Calculations on beryllium on the silicon site at the undissociated 60° dislocation in Si (elemental silicon) [Fd-3m, #227] (Burgers vector 1/2⟨110⟩, line along ⟨110⟩, glide plane (111), core structure: glide set, with a 5/7 ring and its core atoms paired along the line, one defect per 15.4 Å of line) with DFT (r2SCAN) (remark: this method missed its lab check) yield a dislocation binding energy of the defect with charge 0, positive if attractive of 1.26 eV and a dislocation binding energy of the defect with charge -2, positive if attractive of 0.47 eV.
With dielectric-dependent r2SCAN hybrid on r2SCAN geometries, we obtain for Li_i at the Si core of the vacancy-type Frank partial in SiC (carborundum) [P63mc, #186] (4H polytype, b = 1/4[0001], ξ along ⟨11-20⟩, faulted (0001) plane, lowest-energy core among those searched, 12.3 Å line length per defect) (remark: the same calculation in r2SCAN missed its lab check in Si; the clean core has a lower form, which was corrected for) a dislocation binding energy of the defect with charge +1, positive if attractive of 1.41 eV.
Calculations on manganese on the gallium sublattice at the Ga core of a vacancy-type Frank partial in GaAs (gallium(III) arsenide) [F-43m, #216] ((111) stacking fault bounded by a 1/3⟨111⟩ partial running along ⟨110⟩, minimum-energy core found, linear defect density 1 per 16.0 Å) with HSE06 on r2SCAN geometries (remark: the same calculation in r2SCAN missed its lab check in Si; includes the potential of a charged line, which depends on the cell) yield a dislocation binding energy of the defect with charge -1, positive if attractive of 0.61 eV and a dislocation binding energy of the defect with charge +1, positive if attractive of 1.14 eV.